## AuZn5Rh4Y6 (space group No. 38)
DFT (PBEsol) results
remark: doubtful
energy of mixing from Y3Rh2Au3 and Y3Rh2Zn3 in the P-62m structure: -4.280 meV/atom